DFT results

r2SCAN gives heavily hafnium-doped SnO2 (P42/mnm) with 2.08% tin-site substitution (5.7×10²⁰ cm⁻³) (periodic array of neutral dopants, at the undoped r2SCAN lattice, site symmetry mmm) (remark: not checked against measurements) a mean Hf nearest-neighbour bond length of 2.071 Å, a shortest Hf nearest-neighbor distance of 2.068 Å, a largest first-shell Hf–neighbor separation of 2.072 Å, a distance of Hf from the ideal lattice position of 0.00 Å and an average distance from the original host atom to its nearest neighbors before substitution of 2.064 Å.